- NiPt$_2$(001) [I4$_1$/amd], t$_{film}$ = 11.4 Å: vdW-DF-C09 magnetic moment 0.49 μB per atom
- NaO [Cmce], (110) surface, 4.3 Å film: TASK ionization energy 2.84 eV
- Hf2Ta2C3N [Pmmm], neutral Ta vacancy, 32-atom cell, from the pure elements: mBEEF (remark: doubtful: it includes the strain energy of another functional's geometry) formation energy 3.57 eV
- dimagnesium silicate [Cmc2$_1$], Zn substitutional on Mg (4-fold site), substituted fraction x = 1/12: DD-RSH-CAM computed widest gap near the Fermi level 8.566 eV, computed gap between filled and empty levels 8.566 eV; vs lab value: undoped Mg2SiO4 (forsterite, Pnma): band gap 7.8 eV
- Pt3Al2 [P63/mmc], (10-10) surface, 9.3 Å film: DFT (r2SCAN) computed band gap 0.00 eV
- In$_2$NSc$_6$ [Fm$\bar{3}$m], neutral H in an interstitial position, 36-atom host supercell: optB88-vdW density of states within about 0.4 eV of the Fermi level 0.925 states/eV per atom
- Mn$_2$O$_8$WZr(010) [Cmmm], t$_{film}$ = 10.5 Å: HISS (remark: not the ground state) largest spin moment on one atom 3.559 μB
- CsMgTlCl6 [P312]: r2SCAN+SOC (remark: doubtful) hole mass (harmonic mean over directions) 8.861 m_e